With DD-RSH-CAM, we obtain for substitutional As on the O site (As_O) in hexagonal GeO₂ (remark: this method missed its lab check on levels) a ZPL energy for hole capture by the -1 charge state of 6.37 eV, a dFC (hole capture, initial charge state -1) of 1.01 eV, a mean phonon energy ħω for hole capture at q = -1 of 62 meV, a Huang–Rhys factor (lower bound) for hole capture in the -1 charge state of 16.2, a ΔEb (classical, nonradiative hole capture, q = -1) of 7.17 eV and a peak emission energy Eem for hole capture at charge -1 (if radiative) of 5.37 eV. Calculations on W in an interstitial position (Wᵢ) in monoclinic As₂Se₃ (P2₁/c, monoclinic) with r²SCAN+rVV10 with HSE06 band edges (remark: a lower state may be missing) yield a zero-phonon line for electron capture in charge state +1 of 1.10 eV, a reorganisation energy λ for electron capture by a centre of charge +1 of 0.14 eV, an average vibrational quantum for electron capture by a centre of charge +1 of 19 meV, a lower-bound estimate of the Huang–Rhys parameter S for electron trapping in charge state +1 of 7.4, a classical barrier height Eb for radiationless electron capture at defect charge +1 of 1.65 eV and an emission bandwidth at 300 K for electron capture by a center of charge +1 of 0.21 eV.